{"compound": "ionizing electron–SnO(OH) collision producing SnO + OH⁺ + 2e in the gas phase", "method": "r2SCAN-D4//ωB97X-D3(BJ)", "remark": "not checked against measurements", "reaction threshold energy from thermochemistry at 0 K [eV]": 14.99}
{"compound": "gas-phase dissociative ionization e⁻ + WO2Et2 → WO2Et⁺ + C2H5 + 2 e⁻", "method": "B2GP-PLYP-D3(BJ)//ωB97X-D3(BJ)", "remark": "not checked against measurements", "reaction threshold energy from thermochemistry at 0 K [eV]": 11.33}
{"compound": "polar dissociation of an isolated WCl5(OH) molecule to WCl5⁺ and OH⁻ by electron impact", "method": "r2SCAN-D4//ωB97X-D3(BJ)", "remark": "not checked against measurements", "reaction threshold energy from thermochemistry at 0 K [eV]": 9.83}
{"compound": "gas-phase electron–As2H4 collision process yielding the AsH2AsH⁺ fragment ion, a neutral H atom and 2 free electrons", "system": "parent molecule: diarsane", "method": "CCSD(T)//ωB97X-D3(BJ)", "reaction threshold energy from thermochemistry at 0 K [eV]": 11.07}